Calculated properties

Calculations on hexagonal LiEuF₃ [P6₃/mmc] with r²SCAN+rVV10 yield an average volume per atom of 14.5 Å^3/atom.
Calculations on trigonal NaAsTeO₆ [P312] with r2SCAN yield an average volume per atom of 12.4 Å^3/atom.
With r2SCAN, we obtain for tetragonal ScW₃Re₂B₄ [P4₂/mmc] an average volume per atom of 11.5 Å^3/atom.
With PBE, we obtain for orthorhombic MnFeMoO₆ [I2₁2₁2₁] an average volume per atom of 37.7 Å^3/atom.